{"formula": "a-ZrO2", "case": "one H2 molecule, lowest-energy interstitial site of one cell, centre 2.45 Å from the nearest pristine host atom, shortest contact with the host H···O 2.38 Å", "xc": "r2SCAN+rVV10", "remark": "not checked against measurements; a learned potential made the glass; for the intact gas, which may also react with the glass", "energy of solution from the gas phase (negative if energetically favourable) [eV]": 0.08, "zero-point energy (ZPE) contribution to the energy of solution [eV]": 0.14}
{"formula": "a-InGaZnO4 (cooling rate 3 K/ps)", "case": "O atom (bonded to 1 In and 2 Zn; 1.71 Å from the defect) at interstitial H (charge +1; as a hydroxyl; nearest metals Zn at 2.3 Å, Ga at 2.4 Å, Zn at 2.4 Å, In at 2.6 Å and Zn at 2.7 Å)", "xc": "HSE06 on r2SCAN geometries", "remark": "such values missed their lab check; a learned potential made the glass", "¹⁷O quadrupole coupling C_Q (eQV_zz/h) [MHz]": 4.67}
{"formula": "amorphous SiO2 with 4.1 OH per nm²", "case": "band of the bend of OH bonded to Si (mixed with the Si-O stretch of OH bonded to Si; motion of the slab's own bonds; the higher in wavenumber of 2 such; one mode per cell) at the reacting site before the step O-H* + SiCl4 → O-SiCl3* + HCl, 1.5 nm² cell", "xc": "DFT-PBEsol", "remark": "such values missed their lab check in r2SCAN+rVV10; one small patch, and a learned potential made the glass; less sure, as it couples to atoms that were held", "harmonic frequency ω [cm⁻¹]": 852}
{"formula": "fluorinated monoclinic HfO2(-111), with 18.3 F per nm²", "case": "ligand transfer F* + BCl3 → Cl* + BFCl2, which hands Cl to a top Hf atom (originally bonded to 5 F and 3 O; already with 1 Cl in place of as many F), 1.31 nm² cell", "xc": "ωB97M-V//r2SCAN+rVV10", "remark": "not checked against measurements; a surface atom is also pulled from its site; the starting surface has a lower form; the surface is metastable, as it has a lower form", "ΔE_rxn (separated reactants → separated products) [eV]": 0.43, "reaction energy before product desorption, relative to the separated reactants [eV]": -0.37, "desorption energy (E_des) of the gas-phase product [eV]": 0.80}
{"formula": "substrate-free film with 5 layers of cations cut parallel to (100) from a theta-phase Al2O3 crystal (C2/m)", "case": "Miller indices referred to a 11.8 × 2.9 × 5.6 Å cell, clean surface", "xc": "r2SCAN+rVV10", "remark": "this method missed its lab check", "cation interlayer relaxation Δd_1,2 vs. bulk (counted from the higher-E_vac surface) [%]": 3.8, "cation interlayer relaxation Δd_2,3 vs. bulk (counted from the higher-E_vac surface) [%]": 0.1, "cation interlayer relaxation Δd_3,4 vs. bulk (counted from the higher-E_vac surface) [%]": -0.4, "cation interlayer relaxation Δd_4,5 vs. bulk (counted from the higher-E_vac surface) [%]": -0.1}
{"formula": "O vacancy with two H inside, in non-crystalline Ga2O3", "case": "site-averaged", "xc": "DD-PBE0", "remark": "a learned potential made the glass; not checked against measurements", "smallest single-jump barrier from two H on metal atoms to molecular H2 in the 0 charge state [eV]": 1.49, "lowest saddle-point energy relative to the initial site for one H hop between metals, q = 0 [eV]": 0.88, "lowest single-step barrier from two metal-bound H atoms to one metal-bound H and a hydroxyl in charge state 0 [eV]": 1.45}
{"formula": "gaseous GeH3(NEt2)", "case": "name: (diethylamino)germane", "xc": "binary-encounter-Bethe (BEB) theory on Hartree-Fock orbitals with an ωB97M-V threshold", "remark": "not checked against measurements", "10 eV total electron ionisation (EI) cross-section [Å²]": 0.371, "12 eV total electron ionisation (EI) cross-section [Å²]": 0.732, "15 eV total electron ionisation (EI) cross-section [Å²]": 2.23, "20 eV total electron ionisation (EI) cross-section [Å²]": 6.05, "30 eV total electron ionisation (EI) cross-section [Å²]": 11.8, "50 eV total electron ionisation (EI) cross-section [Å²]": 16.4}
{"formula": "IrCl(CO)3 + Si → Ir(CO)3 + SiCl reaction with all species adsorbed on Ir(111)", "xc": "harmonic transition-state theory on rev-vdW-DF2", "remark": "this method missed its lab check on barriers", "common logarithm of the rate constant of the forward reaction in s⁻¹ per site, at 200 °C and unit coverages": 9.2, "common logarithm of the rate constant of the forward reaction in s⁻¹ per site, at 300 °C and unit coverages": 9.8, "common logarithm of the rate constant of the forward reaction in s⁻¹ per site, at 400 °C and unit coverages": 10.3, "common logarithm of the rate constant of the back reaction in s⁻¹ per site, at 300 °C and unit coverages": 3.1}
{"formula": "Ru(0001) (clean surface)", "case": "reaction Ru(EtCp)2 → C14H17Ru* + H* (by C-H scission; Ru(EtCp)2 = bis(ethylcyclopentadienyl)ruthenium), 1.01 nm² slab cell, gas phase at 10 Pa", "xc": "transition-state theory on optB88-vdW//r2SCAN+rVV10", "remark": "r2SCAN+rVV10 missed its lab check on sticking probabilities; a higher saddle may lie on the way; crowded by its periodic images", "log10(k_rev/s⁻¹) at 250 °C": 7.9, "log10 of the reaction probability per impingement at T = 250 °C": 0.0}
{"formula": "wurtzite AlN alloyed with Be and Zr at 12.5% and 12.5% of the cation sites, respectively", "case": "fully relaxed, single Al36Be6Zr6N48 SQS, single domain", "xc": "r2SCAN+rVV10", "remark": "not checked against measurements; linear only in small strains; functionals disagree widely", "piezoelectric coefficient e33 [C/m²]": 0.77}
{"formula": "gaseous MgCl", "case": "name: magnesium monochloride", "xc": "ωB97M-V//ωB97X-D3(BJ)", "magnesium 3s content of the orbital containing the added electron in the relaxed negative ion [%]": 80, "chlorine 3p content of the orbital containing the added electron in the relaxed negative ion [%]": 9, "share of the attached electron's orbital in the relaxed anion not accounted for by the isolated atoms' occupied shells [%]": 9, "r.m.s. radius of the attached electron's orbital in the geometry-optimised anion [Å]": 2.3}
{"formula": "amorphous In-Ga-Zn oxide (In:Ga:Zn = 3:1:2)", "case": "O atom (bonded to 3 In and 1 Zn; 2.92 Å from the defect) at an O vacancy (charge 0; the missing O was bonded to 2 In and 2 Zn; nearest metals Zn at 1.7 Å, In at 2.0 Å, Zn at 2.3 Å, In at 2.5 Å and In at 3.2 Å)", "xc": "DFT-r2SCAN", "remark": "such values missed their lab check; a learned potential made the glass; it may ionize in a larger cell", "¹⁷O quadrupole coupling C_Q (eQV_zz/h) [MHz]": -2.16, "quadrupolar asymmetry parameter η_Q": 0.69}
{"formula": "wurtzite GaN", "sg": "P63mc", "case": "interstitial Rh, net spin 1 μB at charge +2 and 2 μB at charge +1", "xc": "DD-r2SCAN", "remark": "such values missed their lab check", "Franck–Condon energy E_FC in final charge state +2, from the ground-state geometry of initial charge state +1 [eV]": 0.82, "Huang–Rhys factor S for relaxation in charge state +2 from the geometry of charge state +1": 23, "1D effective phonon energy ħΩ, charge +2, +2/+1 CCD [meV]": 31, "Franck–Condon energy E_FC in final charge state +1, from the ground-state geometry of initial charge state +2 [eV]": 0.87, "Huang–Rhys factor S for relaxation in charge state +1 from the geometry of charge state +2": 25, "1D effective phonon energy ħΩ, charge +1, +2/+1 CCD [meV]": 30}
{"formula": "CH2C(O)O(ads) on Mo(321)", "xc": "rev-vdW-DF2", "remark": "this method missed its lab check", "formation energy relative to CH4(g), H2O(g) and H2(g) [eV]": 0.29}
{"formula": "the gas-phase dissociative ionization e⁻ + NbO(OH) → Nb(OH) + O⁺ + 2 e⁻", "xc": "PBE0-D3(BJ)//ωB97X-D3(BJ)", "remark": "not checked against measurements", "minimum energy thermochemically required for the reaction at 0 K [eV]": 21.07}
{"formula": "Mg substituting for Cu at the (101)[010] symmetric tilt grain boundary in θ-CuAl2", "case": "one solute atom per 0.92 nm²", "xc": "DFT-r2SCAN", "remark": "not checked against measurements; a lower structure of the clean boundary exists", "solute segregation energy to the energetically preferred site from a substitutional site in bulk CuAl2 (negative if bound) [eV]": -0.36}
{"formula": "4H-SiC", "case": "C-site Mg, at the 2a Wyckoff position with 4 Si nearest neighbours, average distance 1.89 Å", "xc": "r2SCAN with HSE06 band edges", "remark": "the host's gap may be too narrow", "(+2/0) CTL above the VBM [eV]": 1.93, "(+2/0) CTL below the CBM [eV]": 1.20}
{"formula": "layered hexagonal Al0.75Sc0.25N alloyed with B (8.33% of the cation sublattice), flat layers imposed", "case": "Al32Sc12B4N48 SQS supercell, one configuration, coherent with wurtzite (0001) at -3% biaxial strain", "xc": "DFT-PBEsol", "remark": "not checked against measurements", "energy relative to the wurtzite film [meV per formula unit]": 314.6}
{"formula": "RhAl", "sg": "Pm-3m", "case": "randomly placed Rh atoms on Al sites, 2.8 per 100 lattice sites, or 6% of the Al sites", "xc": "DFT-PBEsol", "Fermi-level DOS per atom [states/(eV atom)]": 0.30}
{"formula": "transition state of the gas-phase reaction Al(CH3CH(CH3)O)(CH3)2 + SiH(OSiH3)3 → Al(Si(OSiH3)3)(CH3)2 + CH3CH(CH3)OH", "case": "singlet path, step 1 of 2; second reactant: a molecular model of a hydride; surface modeled: silica", "xc": "ωB97X-D3(BJ)", "remark": "another of the model's groups binds in the highest saddle, which may lie too low", "scissile Al–O bond distance [Å]": 1.87, "Al–O Mayer BO (bond cleaved in the reaction)": 0.67, "scissile H–Si bond distance [Å]": 1.88, "H–Si Mayer BO (bond cleaved in the reaction)": 0.53, "Al–Si distance (bond formed in the reaction) [Å]": 3.10, "Mayer bond order of the Al–Si bond formed in the reaction": 0.00}
{"formula": "gaseous BMe2(NMe2)", "case": "name: (dimethylamino)dimethylborane", "xc": "r2SCAN-D4//ωB97X-D3(BJ)", "remark": "not checked against measurements", "adiabatic IP [eV]": 8.07}
{"formula": "reaction Ni(CH2CHCH2)(Cp)* + H* → Ni(CH2CHCH2)* + CpH* on Al/Ni-terminated NiAl(110)", "xc": "r2SCAN+rVV10//rev-vdW-DF2", "remark": "the same calculation in rev-vdW-DF2 missed its lab check; the path may rise further; only an estimate, as no saddle converged", "transition-state energy relative to the separately adsorbed reactants [eV]": 1.92}
{"formula": "amorphous oxide with a metal composition of In:Ga:Zn = 1:3:2", "case": "In atom (with a share of the trapped electrons; neighbours O at 2.13, 2.17 and 2.17 Å; nearest metal Ga at 2.63 Å; 3.52 Å from the defect) at interstitial H (charge -1; as a hydroxyl; nearest metals Zn at 2.6 Å, Ga at 2.6 Å, Ga at 2.7 Å, In at 3.3 Å and In at 3.3 Å)", "xc": "r2SCAN ΔSCF", "remark": "not checked against measurements; a learned potential made the glass; metals trap two of the electrons, and in HSE06 such forms are almost never as stable as charge +1; without the cell's charged background, about 0.2 eV higher per unit of positive charge", "core-electron binding energy shift ΔCEBE of In 3d from the In mean in the defect-free film [eV]": -0.52}
{"formula": "ZrO2 (Pca2₁) doped with Si at 6.25% of the cation sublattice", "case": "zero stress, one Zr30Si2O64 SQS supercell, coherent switching path through the t-phase", "xc": "r2SCAN+rVV10", "remark": "not checked against measurements; the reversed state isn't stable", "barrier to the t-phase [meV per formula unit]": 6.7}